Calculated properties

Q: What does HSE give for I-42d CdSiAs2(110) on F-43m BeTe(110) (remark: not checked against measurements)?
A: The valence offset (film less substrate) is 0.01 eV and the conduction offset (film less substrate) is -0.91 eV.

Q: What does r²SCAN+rVV10 with HSE06 band edges give for I41/a ZrGeO4(001) on Pnma ScAlO3(100)?
A: The valence offset (film less substrate) is -0.74 eV and the conduction offset (film less substrate) is -1.46 eV.

Q: What does r²SCAN+rVV10 with HSE06 band edges give for cubic IrP$_3$ (100)/orthorhombic SrBi$_2$Ta$_2$O$_9$ (100)?
A: The valence offset (film less substrate) is 3.76 eV and the conduction offset (film less substrate) is 0.72 eV.

Q: What does r²SCAN+rVV10 with HSE06 band edges give for orthorhombic Y$_3$GaO$_6$ (110)/tetragonal BaO$_2$ (110)?
A: The valence offset (film less substrate) is -0.95 eV and the conduction offset (film less substrate) is 0.63 eV.

Q: What does r²SCAN+rVV10 with dielectric-dependent hybrid r²SCAN band edges give for chalcopyrite AgAlTe$_2$ (110)/chalcopyrite CuInTe$_2$ (110) (remark: not checked against measurements)?
A: The valence offset (film less substrate) is -0.64 eV and the conduction offset (film less substrate) is 0.87 eV.

Q: What does r²SCAN+rVV10 with HSE06 band edges give for cubic Tm$_2$O$_3$ (110)/cubic PbSe (110) (remark: 4f levels left out)?
A: The valence offset (film less substrate) is -2.48 eV.

Task: estimate the r²SCAN+rVV10 with dielectric-dependent hybrid r²SCAN band edges result for tetragonal AlInP$_2$ (100) [zincblende (110)]/cubic Si (110), fit 3 (remark: not checked against measurements).
Answer: valence offset (film less substrate) -0.69 eV and conduction offset (film less substrate) 0.58 eV

Q: What does r²SCAN+rVV10 with HSE06 band edges give for P3221 SiO2(10-10) on Pmc21 AlInN2(010) [wurtzite (10-10)]?
A: The valence offset (film less substrate) is -2.37 eV and the conduction offset (film less substrate) is 2.98 eV.